IrGa$_{3}$ (P4$_{2}$/mnm) / r²SCAN / calculated E$_{g}$^dir 0.19 eV / calculated E$_{gap}$ with SO coupling 0.00 eV
Ti$_{3}$CuIn (C2/m) / r²SCAN / density of electronic states at ε$_{F}$ 0.51 per eV per atom
C9H9BN6O3 (P63/m) / r2SCAN+rVV10 / minimum H–O interatomic distance 0.99 Å / minimum C–H interatomic distance 1.08 Å / minimum C–N interatomic distance 1.30 Å / minimum B–O interatomic distance 1.37 Å
Hg (mercury) (Im$\bar{3}$m) / r²SCAN / Hg 5d contribution to N(E$_{F}$) in states per eV per Hg atom 0.002